First-principles data

Cl + Cd system (two neutral atoms in free space), lowest electronic state found, head-on collision, vs. center-of-mass energy; scalar-relativistic PBE0 (remark: not checked against measurements); distance of closest approach (at 1000 eV) 0.572 Å; distance of closest approach (at 3000 eV) 0.3884 Å
Sn + Ba system (two neutral atoms in free space), lowest electronic state found, head-on collision, vs. center-of-mass energy; scalar-relativistic LDA (remark: not checked against measurements); distance of closest approach (at 1000 eV) 0.739 Å; distance of closest approach (at 3000 eV) 0.533 Å
an isolated pair of neutral N and Ni atoms, lowest electronic state found, head-on collision, by centre-of-mass energy; scalar-relativistic r2SCAN (remark: not checked against measurements); distance of closest approach (at 1 eV) 1.248 Å; distance of closest approach (at 3 eV) 1.194 Å; distance of closest approach (at 10 eV) 1.077 Å; distance of closest approach (at 30 eV) 0.915 Å; distance of closest approach (at 100 eV) 0.709 Å; distance of closest approach (at 300 eV) 0.538 Å
an isolated pair of neutral Rh atoms, lowest electronic state found, head-on collision, by centre-of-mass energy; scalar-relativistic MP2 (remark: not checked against measurements); distance of closest approach (at 30 eV) 1.354 Å; distance of closest approach (at 100 eV) 1.127 Å; distance of closest approach (at 300 eV) 0.913 Å; distance of closest approach (at 3000 eV) 0.4945 Å